(CH3)2NNH2 adsorbed on Mo(110) precovered with 1.1 PhMe per nm², simulation cell of 1.75 nm² in the surface plane / rev-vdW-DF2 / adsorbate net charge from Bader charge analysis -0.02 e / adsorption-induced work function change -0.67 eV / upper end of the adsorbate's harmonic vibrational spectrum 3281 cm^-1